{"formula": "HfO₄Si", "sg": "I4₁/amd", "case": "substitutional aluminum impurity at the silicon site neighboring a substitutional nitrogen impurity at the oxygen site, charge +3, C1 symmetry, local vibrational mode: the only one, mainly a stretch of O-N", "xc": "r2SCAN meta-GGA", "proportion of the vibrational mode's kinetic energy localised on the nitrogen of the defect": 0.54, "modal KE fraction (O neighbour, 1.17 Å from defect N)": 0.46, "polar angle θ of the displacement relative to c (defect N) [deg]": 35}
{"formula": "wurtzite GaN", "case": "substitutional boron impurity at the gallium site neighboring a substitutional manganese impurity at the gallium site, charge 0, C1 symmetry, local vibrational mode: the 3rd highest of 9", "xc": "r2SCAN meta-GGA", "remark": "may lie within the host's longitudinal optical band", "proportion of the vibrational mode's kinetic energy localised on the boron of the defect": 0.33, "modal KE fraction (N neighbour, 1.67 Å from defect B)": 0.14, "modal KE fraction (N neighbour, 1.66 Å from defect B)": 0.09, "modal KE fraction (N neighbour, 1.62 Å from defect B)": 0.09, "mode kinetic energy fraction on the larger contributor of 2 nearby N atoms": 0.08, "modal KE fraction (nearby N, lower value of 2)": 0.02}
{"formula": "zinc-blende ZnS", "sg": "F-43m", "case": "interstitial H next to interstitial H, charge 0, D2d symmetry, local vibrational mode: the 4th highest of 4, a hindered rotation of H2, far from harmonic, degenerate, in a phonon gap", "xc": "r2SCAN meta-GGA", "mode kinetic energy fraction on one of the two defect H atoms": 0.47, "mode kinetic energy fraction on the second of the defect's two H atoms": 0.17, "mode kinetic energy fraction on the larger contributor of 2 nearby S atoms": 0.07, "modal KE fraction (nearby S, lower value of 2)": 0.07, "angle of the mode eigenvector to a ⟨110⟩ axis at one of the defect's two hydrogen atoms [deg]": 10}
{"formula": "rutile GeO₂", "sg": "P4₂/mnm", "case": "substitutional arsenic impurity at the germanium site neighboring a substitutional silicon impurity at the germanium site, charge -1, C2v symmetry, local vibrational mode: the only one, in a phonon gap", "xc": "r2SCAN meta-GGA", "remark": "may lie within the host's longitudinal optical band", "kinetic energy distribution (KED) fraction for one arsenic atom in the vicinity of the defect": 0.03}
{"formula": "4H-SiC", "sg": "P63mc", "case": "B on Si's site next to Mg on Si's site, 4H polytype, charge -2, C1 symmetry, local vibrational mode: the highest of 3, mostly of atoms other than the defect's B, in a phonon gap", "xc": "r2SCAN meta-GGA", "fractional contribution to the mode kinetic energy from a C neighbour 1.76 Å away from the B of the defect": 0.27, "fractional contribution to the mode kinetic energy from a C neighbour 1.77 Å away from the B of the defect": 0.23, "fractional contribution to the mode kinetic energy from a C neighbour 1.80 Å away from the B of the defect": 0.07, "proportion of the vibrational mode's kinetic energy localised on the boron of the defect": 0.07}
{"formula": "wurtzite OZn", "sg": "P6₃mc", "case": "substitutional magnesium impurity at the zinc site neighboring an interstitial lithium atom, charge +1, Cs symmetry, local vibrational mode: the 5th highest of 5, in a phonon gap", "xc": "r2SCAN meta-GGA", "proportion of the vibrational mode's kinetic energy localised on the magnesium of the defect": 0.36, "modal KE fraction (O neighbour, 1.92 Å from defect Li)": 0.17, "kinetic energy distribution (KED) fraction for one zinc atom in the vicinity of the defect": 0.04, "fractional contribution to the mode kinetic energy from a Zn neighbour 2.40 Å away from the Li of the defect": 0.04, "proportion of the vibrational mode's kinetic energy localised on the lithium of the defect": 0.03, "mode KE fraction on one Zn at 2.47 Å from defect Li (higher of 2 values)": 0.03}
{"formula": "sphalerite-type CdTe", "case": "cadmium vacancy neighboring an interstitial hydrogen atom, charge +1, Cs symmetry, local vibrational mode: the 2nd highest of 3 found about its light atoms, a bend or wag of H across its bond to Te", "xc": "r2SCAN meta-GGA", "proportion of the vibrational mode's kinetic energy localised on the hydrogen of the defect": 0.98, "angle between ⟨110⟩ and the displacement of the defect H atom [deg]": 1}
{"formula": "zinc-blende InP", "case": "substitutional oxygen impurity at the phosphorus site neighboring a substitutional silicon impurity at the indium site, charge 0, Cs symmetry, local vibrational mode: the 3rd highest of 8", "xc": "r2SCAN meta-GGA", "proportion of the vibrational mode's kinetic energy localised on the silicon of the defect": 0.44, "mode KE fraction on one P at 2.30 Å from defect Si (higher of 2 values)": 0.22, "kinetic energy fraction of the mode localized on the smaller contributor of the 2 P neighbors at 2.30 Å from the defect Si": 0.21, "proportion of the vibrational mode's kinetic energy localised on the oxygen of the defect": 0.07, "fractional contribution to the mode kinetic energy from a P neighbour 2.40 Å away from the Si of the defect": 0.03, "angle between ⟨100⟩ and the displacement of the defect Si atom [deg]": 1}